Calculated properties

According to PBEsol ΔSCF on r2SCAN+rVV10 geometries, a surface Ni atom (bonded to 6 Si, and to Ru of the adsorbate; 1.3 Å below the adsorbate-free surface's top heavy atom) beside intact adsorbed RuCp2 on clean NiSi(010) surface (indexed in Pnma with b as the shortest axis) (coverage 0.89 per nm²) (remark: its lab check passed, but had no case like this; the thin slab distorts; the surface is metastable, as it has a lower form; partly dissociated, with a bond stretched by over 18%; its calibration, in a metal, may not carry over) has a core-level Ni 2p3/2 binding energy (from the Fermi level, calibrated to one measured line) of 853.32 eV.